According to HSE06@PBE, a N_{C} center (site 1 of 2) in C2O4Pb in P-1 (1 in every 8 substituted) has a computed gap between filled and empty levels of 2.094 eV, a net spin moment of the cell of 1 μB and a largest spin moment on one atom of 0.157 μB.